crystal	theory	remark	thermodynamic energy threshold E$_{thr}$ at 0 K [eV]
gas-phase ion-pair formation e⁻ + SiCl3(OtBu) → SiCl3⁻ + OtBu⁺ (rearranged) + e⁻	ωB97M-V//ωB97X-D3(BJ)	not checked against measurements	7.94